CsLi$_{11}$B$_2$P$_6$O$_{16}$ (space group Imm2, orthorhombic) was studied in r2SCAN+rVV10, where its volume equals 13 Å³ per atom.
Within r²SCAN, Cs4ZnGa2SnTe8 (space group P2) is found to have a volume of 43 Å³ per atom.
Within r2SCAN+U, V$_4$Th$_2$SrBaO$_{12}$ (space group Pm, monoclinic) is found to have a volume of 12 Å³ per atom.
Within r2SCAN+rVV10, Cs2ZnGeTe4 (space group C2/c) is found to have a volume of 39 Å³ per atom.
Sc3ZnAl7Ge (space group P-1) was studied in r²SCAN, where its volume equals 17 Å³ per atom.
Within r²SCAN, Ti$_4$Al$_3$N$_7$ (space group P3m1, trigonal) is found to have a volume of 10 Å³ per atom.
Within r2SCAN+rVV10, Mo$_2$BaK$_2$O$_8$ (space group R3m, rhombohedral) is found to have a volume of 16 Å³ per atom.
Te$_4$S (space group C2, monoclinic) was studied in r2SCAN+rVV10, where its volume equals 32 Å³ per atom.